DFT results

We ran r2SCAN on BaAlBO₄ (#8) and found that its effective electron mass at 15° to the c direction is 0.45 m0, its effective mass of conduction electrons along a direction inclined 15° to the reciprocal lattice vector a* is 0.55 m0 and its b-axis electron effective mass is 0.59 m0.
When Bi₂Cu₂O₂SeS (#99) is calculated with r2SCAN, the in-plane (ab) electron effective mass is 0.25 m0 and the me* along c is 2.6 m0.
When KAsO2 (Pbcm) is calculated with r2SCAN, the me* along c is 1.7 m0, the b-axis electron effective mass is 2.3 m0 and the a-axis electron effective mass is 3.8 m0.
We ran r2SCAN on Al2CTe (I-42d) and found that its in-plane (ab) electron effective mass is 0.25 m0 and its me* along c is 0.55 m0.